Simulation summary

According to r2SCAN+U, Mo3O8 (P21/m) has a V/N of 13.9 A^3/atom.